Computed values

[PBEsol on HSE06 geometries] α-Al2O3 (R-3c), vacancy of O, charge +1, spin 1/2, about C2 symmetry, nucleus: O with 4 Al at 1.84 to 2.01 Å, 1.95 Å from the atom with the most spin, mean of 2 alike: isotropic hyperfine interaction with the oxygen-17 nucleus = -25.3 MHz, anisotropic part b of the ¹⁷O hyperfine interaction (A∥ = a_iso + 2b) = -4.25 MHz, ¹⁷O quadrupole coupling constant = 2.76 MHz, site spin magnetisation (Voronoi-cell integration) = 0.030 electrons
[HSE] monoclinic HfO2 (P21/c), C on O's site next to interstitial F, charge 0, spin 1/2, on the O site with 3 Hf at a mean 2.08 Å, about C1 symmetry, nucleus: O with 4 Hf at 2.11 to 2.26 Å, 2.95 Å from the atom with the most spin (remark: a lower, rearranged state exists): isotropic hyperfine interaction with the oxygen-17 nucleus = -11.5 MHz, anisotropic part b of the ¹⁷O hyperfine interaction (A∥ = a_iso + 2b) = -2.63 MHz, ¹⁷O quadrupole coupling constant = -0.91 MHz, EFG asymmetry parameter η = 0.41, site spin magnetisation (Voronoi-cell integration) = 0.023 electrons, s-projected spin magnetization within the atom's PAW sphere = 0.001 electrons
[HSE] alpha-quartz silica (P3221), interstitial oxygen (O_{i}), charge -1, spin 1/2, about C1 symmetry, nucleus: O with 2 Si at 1.69 to 1.80 Å, part of the defect, 1.98 Å from the atom with the most spin: isotropic hyperfine interaction with the oxygen-17 nucleus = -16.5 MHz, anisotropic part b of the ¹⁷O hyperfine interaction (A∥ = a_iso + 2b) = -80.7 MHz, site spin magnetisation (Voronoi-cell integration) = 0.464 electrons, s-projected spin magnetization within the atom's PAW sphere = 0.006 electrons, local p-channel spin population (PAW-sphere projection) = 0.407 electrons